Calculated properties

Si adatom on Si/W-terminated W5Si3-type W5Si3(101), ideal bulk termination by DFT (PBEsol) (remark: not checked against measurements; another, rearranged cut of this plane is lower; this ideal face wouldn't be stable in equilibrium) → effective formation energy (against the bulk, stoichiometric crystal at 300 °C) -0.38 eV
the Zr adatom on Al-terminated D023 Al3Zr(001), ideal cut, lowest-energy termination by DFT (PBEsol) (remark: not checked against measurements; its lowest form is Zr on Al's site plus Al adatom; this ideal face wouldn't be stable in equilibrium) → effective formation energy (against the bulk, stoichiometric crystal at 300 °C) 1.18 eV